Calculated properties

We ran PET-OMAD-S (machine-learned potential) on BeZnS2 (space group Pna21) and found that its bulk modulus B0 is 84 GPa.
When the (11-20) surface of CdZn2S2Se (space group R3m) (7.9 Å film) is calculated with r²SCAN, the electron affinity χ is 3.72 eV.
We ran HSE on Y3ZnGa3Ge2(10-10) surface (space group P-62m, No. 189) (6.1 Å slab) and found that its electron work function is 2.99 eV.
When Mg2Rh3In(010) surface (space group Cmmm, No. 65) (13.2 Å slab) is calculated with BEEF-vdW (remark: doubtful: it includes the strain energy of another functional's geometry), the surface energy γ is 1.66 J/m^2.
When HfFe2Ge (space group Fm-3m) is calculated with r2SCAN0, the calculated width of the largest electronic gap close to EF is 2.807 eV and the calculated E_LUMO − E_HOMO is 2.807 eV.
When Ca3AsP2 (space group P-62m, No. 189) is calculated with r²SCAN, the lattice parameter a is 7.722 angstrom and the lattice constant c is 5.787 angstrom.
When Mo2CoB2(100) surface (space group Immm, No. 71) (9.4 Å slab) is calculated with GGA-PBEsol, the electron work function is 4.55 eV.
When the (010) surface of Ga2BiSbO8 (space group Cmmm) (10.0 Å film) is calculated with GGA-PBEsol, the surface energy γ is 0.59 J/m^2.
We ran HSE on BaScAu (space group P4/nmm, No. 129) and found that its calculated band gap is 0.00 eV.
We ran HSE on MnCoSn4(100) surface (space group I422, No. 97) (6.4 Å slab) and found that its density of states within about 0.2 eV of the Fermi energy is 0.499 states/eV per atom, its near-EF spin polarization is 13.91 % and its maximum atom-resolved spin moment is 3.976 Bohr magnetons.
We ran HSE on Nb8MoRh7 (space group Fmmm) (close pair) and found that its density of states within about 0.4 eV of the Fermi energy is 0.706 states/eV per atom.
When Hg on the Cd site (Hg_Cd) in perovskite CsCdF3 (1 of 7 replaced) is calculated with BEEF-vdW, the calculated width of the largest electronic gap close to EF is 2.981 eV and the calculated E_LUMO − E_HOMO is 2.981 eV.
We ran r²SCAN on Sc4Zn6SiGe (space group Fmm2, No. 42) and found that its density is 5.502 g/cm^3, its mean nearest-neighbour distance is 2.595 angstrom, its lattice parameter a is 6.515 angstrom, its b is 8.492 angstrom, its lattice constant c is 14.68 angstrom and its mean bond length at the Si site for 3-fold coordination is 2.434 angstrom.
When the (100) surface of ZrNbGa (space group P4/nmm) (5.7 Å film) is calculated with HSE (remark: doubtful: it includes the strain energy of another functional's geometry), the surface energy γ is 2.32 J/m^2.
We ran GGA-PBEsol on Rb5Cl4I (space group C2/m) and found that its heat of formation is -1.90 eV per atom.
We ran SCAN on Zr2RuPtGe2 (space group Pmc2_1, No. 26) (remark: doubtful: it includes the strain energy of another functional's geometry) and found that its heat of formation is -1.05 eV per atom.